[r2SCAN+rVV10] RbDySe2 [R-3m, No. 166] (remark: 4f moments left out): magnetic moment per atom = 0.00 μ_B/atom
[r2SCAN meta-GGA] CsHf4N5 [R-3m, No. 166]: magnetic moment per atom = 0.00 μ_B/atom
[r2SCAN meta-GGA] V2W [Fmmm, No. 69]: magnetic moment per atom = 0.00 μ_B/atom
[r2SCAN+rVV10] NbPo2 [P6_3/mmc, No. 194] (remark: the magnetic order is undecided): magnetic moment per atom = 0.00 μ_B/atom
[r2SCANh] Sr24HfOsW6N32 [P1, No. 1]: magnetic moment per atom = 0.00 μ_B/atom
[r2SCAN+rVV10] KRh6Ga4Te2 [P4/mmm, No. 123] (remark: the magnetic order is undecided): magnetic moment per atom = 0.03 μ_B/atom
[r2SCAN meta-GGA] Sr4CaSi3 [I4/mcm, No. 140]: magnetic moment per atom = 0.00 μ_B/atom
[r2SCAN meta-GGA] Ir2Al9 [P2_1/c, No. 14]: magnetic moment per atom = 0.00 μ_B/atom